When As4CdGe2Mg [I-4] (wavelength: 670, thickness: 2500, diameter: 30, bias: 5, gap: HSE06, bands: semilocal) is calculated with a photodiode's simulation (drift-diffusion, with HSE06's gap and AMSET on r2SCAN's bands), the photodiode 3 dB bandwidth is 32.03 GHz, the photodiode quantum efficiency (QE) at 670 nm is 100 %, the product of 3 dB bandwidth and QE is 32.03 GHz and the saturation current density J_sat is 3273.4 A/cm².
When As2PtSr2 [Cmc21] is calculated with r2SCAN+rVV10, the modulus of elasticity in shear is 28 GPa and the modulus of elasticity is 74 GPa.
We ran DFT-r2SCAN on CaSiTeO6 [P312] and found that its bulk modulus B0 is 129 GPa.
We ran DFT-r2SCAN on O7Sm3V [C2/m] and found that its E_form is -3.48 eV atom⁻¹.
When Al8AsCa12Sb15 [Pm] is calculated with DFT-r2SCAN, the average volume per atom is 29.0 Å³/atom.
We ran Boltzmann equation in PET-MAD, on a structure that the potential relaxed and DFT didn't on BLiO2 [Pmc21] (temperature: 300, grain: 20) and found that its orientationally averaged lattice thermal conductivity κ_lat with grain-boundary scattering (d = 20 nm, T = 300 K, ML potential, BTE) is 19.00 W/m-K.
We ran DFT-HSE06 on MoSiC2 [R3m] and found that its calculated band gap is 0.54 eV.
When O8Pd3Ru [R-3m] is calculated with DFT-r2SCAN, the bulk modulus B0 is 89 GPa.
We ran DFT-r2SCAN on B2C14Ca [Pm] and found that its average volume per atom is 10.3 Å³/atom.
When NdSe2 [P21/c] is calculated with r2SCAN+rVV10, the modulus of elasticity in shear is 42 GPa and the modulus of elasticity is 105 GPa.
When the (201) surface of MgIn4Se7 [C2] is calculated with DFT-r2SCAN, the surface energy γ is 0.45 J m-2.
When SSn2Te [Pmn21] (temperature: 900, bands: hse06, carriers: holes, doping: 19) is calculated with AMSET without the carriers' screening of phonons (r2SCAN's bands fitted to HSE06's, with spin-orbit coupling), the fraction of hole scattering due to polar phonons in the pure crystal at 900 K is 81 %, the hole POP scattering rate at 900 K (undoped crystal) is 121.7 per ps and the Seebeck coefficient calculated with AMSET at 900 K and a hole concentration of 10¹⁹ cm⁻³ is 348 μV K⁻¹.
When BN2O6P3 [P1] is calculated with DFT-r2SCAN, the E_form is -1.87 eV atom⁻¹.
We ran r2SCAN+rVV10 on the (11-20) surface plane of BeLiP [P63mc] and found that its surface energy γ is 0.87 J m-2.
We ran DFT-r2SCAN on the (101) surface plane of AgZn3 [Pmm2] and found that its surface energy γ is 0.81 J m-2.
When Cu4NbPSe3 [R3m] is calculated with DFT-r2SCAN, the average volume per atom is 19.5 Å³/atom.
When Ag3AsHg2I4 [I-4m2] is calculated with DFT-r2SCAN, the total magnetic moment per atom is 0.00 μB/atom.
We ran r2SCAN+rVV10 on HoMg2S3 [P-3m1] and found that its spectral width of the transparent region above the lowest plasmon frequency is 0.15 eV, its width of the energy window where the principal components of Re ε differ in sign is 1.05 eV, its CIELAB chroma is 14, its L* is 43, its a* (redness/greenness) is 13 and its CIELAB yellow-blue coordinate b* is -4.
When 1T-MoS2 is calculated with r2SCAN+rVV10, the net transport spin polarization along the majority-spin direction is 0.00 %, the root-mean-square band velocity at EF is 4.46 10⁵ m/s, the minimum plasma frequency over all directions is 1.96 eV, the electron mean free path–resistivity product λρ_0 is 21.0 10⁻¹⁶ Ω m², the resistivity times electron mean free path along the axis where the product is smallest is 16.0 10⁻¹⁶ Ω m² and the worst-axis ρλ product is 55.3 10⁻¹⁶ Ω m².
When CrMoN4 [Pmmn] is calculated with DFT-HSE06, the calculated band gap is 0.93 eV.
We ran derived from perturbation theory for the dielectric response (r2SCAN) on CaPb3Te4 [Pm-3m] and found that its highest principal index of refraction is 4.24 and its average Pb BEC is 5.63 e.
We ran r2SCAN+U on LiO5V2 [Cmc21] and found that its E_form is -2.41 eV atom⁻¹.
When the (100) surface plane of Ge3P4 [Pnma] is calculated with DFT-r2SCAN, the IP is 5.50 eV.
We ran DFT-r2SCAN on the (100) surface plane of As4Ge3 [Pnma] and found that its surface energy γ is 0.37 J m-2.